Computed values

YTiSi (P4/nmm), (100)-oriented surface, slab thickness = 6.1 Å / DFT-r2SCAN (remark: doubtful: it includes the strain energy of another functional's geometry) / surface energy 1.72 J/m2
Zn6S2Se3Te (P3m1), As substituting for Se (site 1 of 3), 1 in 9 / DFT-PBEsol / substitution energy 1.78 eV
GaAs, (110)-oriented surface, slab thickness = 10.1 Å / PBEsol+D3(BJ) (remark: doubtful: it includes the strain energy of another functional's geometry) / surface energy 1.01 J/m2; vs expt.: surface energy = 0.86 J/m² (zinc-blende, (110) face)
FeRh, (110) film, roughly 10 angstroms thick / DFT-PBEsol / lattice constant a 2.974 Å / lattice constant b 4.207 Å / mean distance to the nearest neighbour 2.540 Å / height between the outermost atoms 8.505 Å
K2PtS2 (C2/m), Fe at the Pt position, substituted fraction x = 1/7 / PET-OMat-S (machine-learned potential) / substitution energy 0.95 eV
KAgCu6O4 (R-3m) / DFT-PBEsol / bulk modulus 76 GPa
Ni, (111)-oriented surface, slab thickness = 16.0 Å / DFT-PBEsol / mean distance to the nearest neighbour 2.437 Å / distance between the film's outermost nuclei 13.94 Å / shortest distance between two atoms 2.426 Å
ordered In0.875Ga0.125Se (Pm) / r²SCAN+rVV10 (remark: doubtful: it includes the strain energy of another functional's geometry) / energy of formation -0.64 eV/atom
ordered PbS0.8Te0.2 (C2/m), (010)-oriented surface, slab thickness = 6.5 Å / DFT-r2SCAN (remark: doubtful: it includes the strain energy of another functional's geometry) / surface energy 0.54 J/m2
PbSn3O8 (Cmmm) / DFT-PBEsol / energy of formation -1.53 eV/atom
ordered Ge0.5Si0.5O2 (Cmmm), (010)-oriented surface, slab thickness = 15.3 Å / DFT-PBE (remark: doubtful: it includes the strain energy of another functional's geometry) / surface energy 0.94 J/m2
Au2O3 (Fdd2), neutral interstitial H, 30 atoms per supercell / mBJ / theoretical widest gap near the Fermi level 1.661 eV / theoretical gap between filled and empty levels 0.000 eV
SrMg2Bi2 (P-3m1), Sn substituting for Bi, 25% Sn / DFT-PBE / theoretical gap between filled and empty levels 0.000 eV
Ca4Cl5F3 (P-43m) / WC / energy of formation -2.82 eV/atom
HfS2, sheet / optB88-vdW / electron affinity 5.28 eV
ZrTiH2 (Pmmm), neutral Ti vacancy, 32-atom cell, from the pure elements / PET-OMat-S (machine-learned potential) / defect formation energy 2.05 eV